[DFT (r2SCAN)] amorphous InGaZnO4 of low density (5.53 g/cm³), Ga atom (bonded to 4 O; to 5 O without the defect; 2.46 Å from the defect) at an O vacancy with one H 4.3 Å away (charge +1; as H on metal; the missing O was bonded to 3 Ga and 1 Zn; the metals nearest to the vacant site are Ga at 2.1 Å, Zn at 2.2 Å, Ga at 2.4 Å, Ga at 2.5 Å and Ga at 3.1 Å) (remark: such values missed their lab check; a learned potential made the glass; the structure isn't a minimum in HSE06): nuclear quadrupole coupling constant C_Q of ⁷¹Ga = 12.4 MHz, EFG tensor asymmetry = 0.40
[hybrid DFT (HSE06)] C-type Y2O3, oxygen–yttrium divacancy, charge 0, spin 1/2, on the Y site with 6 O at a mean 2.28 Å, about C1 symmetry, nucleus: O with 3 Y at 2.18 to 2.21 Å, 3.18 Å from the atom with the most spin (remark: this charge is never the stable one): atomic p spin population ρp (PAW sphere) = 0.023 electrons
[rev-vdW-DF2//r2SCAN+rVV10] Fe(110) with an adatom, reaction Fe* + 2 HCl(g) + 2 N2H4(g) → FeCl2(N2H4)2(g) + H2(g) at the added Fe atom (originally bonded to 4 Fe), A = 1.44 nm² per surface cell (remark: not checked against measurements): ΔE_rxn per atom removed (overall reaction) = -2.09 eV
[PBEsol ΔSCF on r2SCAN+rVV10 geometries] bare (100)-oriented germanium surface with asymmetric dimers in a primitive (2×2) pattern, C atom (bonded to 3 F and C; one of 2 alike) of intact adsorbed hexafluoroacetylacetone (enol), adsorbate coverage of 0.78 per nm² (remark: not checked against measurements; less sure, as electrons probably drifted into a level that the hole pulls down): core-level C 1s binding-energy shift relative to C bonded to 3 F and C in gaseous Hhfac, a mean over 2 such atoms = -2.43 eV
[ωB97X-D3(BJ)] entrance-channel complex of the gas-phase Ta(CH3O)3F2 + CH3OH → Ta(CH3O)4F + HF protolysis, 2S+1 = 1: entropy change from the isolated reactants at 298 K and 1 bar = -166.4 J/(mol K), Hirshfeld partial charge summed over the first reactant's atoms = -0.21 e
[PBEsol ΔSCF on r2SCAN+rVV10 geometries] Cl/Si0.5Ge0.5(100)-(2×1) with two Cl per dimer, one on each atom, Al atom (in C2H6Al; bonded to 2 C, and to 2 Cl of the surface) of reacted AlMe3 (split into C2H6AlCl (with Cl from the slab, on Cl) and CH3 (on Si)), adsorbate coverage of 0.82 per nm² (remark: its lab check passed, but had no case like this; one random arrangement of the alloy; its calibration, in a metal, may not carry over; other products may be lower): BE(Al 2p3/2) relative to E_vac of the surface prior to adsorption (single-line experimental calibration) = 78.77 eV
[DD-PBE0 on HSE06 geometries] monoclinic ZrO2 (P21/c), Cl on O's site next to interstitial H, charge -1, spin 1/2, on the O site with 3 Zr at a mean 2.09 Å, about C1 symmetry, nucleus: Zr with 7 O at 2.05 to 2.34 Å and 1 Cl at 3.28 Å, 4.02 Å from the atom with the most spin (remark: hardly checked against measurements for such a metal; much of the isotropic part may be the PAW potential's error; the isotropic part is numerically unsure by about 3 MHz; the orbital term is left out, and may be large; the isotropic part lacks core polarization): isotropic ⁹¹Zr HFCC = 4.71 MHz
[LAK on r2SCAN geometries] amorphous In-Ga-Zn-O (In:Ga:Zn = 1:1:4), O atom (bonded to 1 In, 1 Ga and 1 Zn; 2.93 Å from the defect) at interstitial H (charge -1; as a hydroxyl; nearest metals Ga at 2.5 Å, Zn at 2.6 Å, Zn at 2.6 Å, Zn at 2.9 Å and Ga at 2.9 Å) (remark: such values missed their lab check; a learned potential made the glass; it may ionize in a larger cell; metals trap two of the electrons, and in HSE06 such forms are almost never as stable as charge +1): ¹⁷O QCC (C_Q) = 5.06 MHz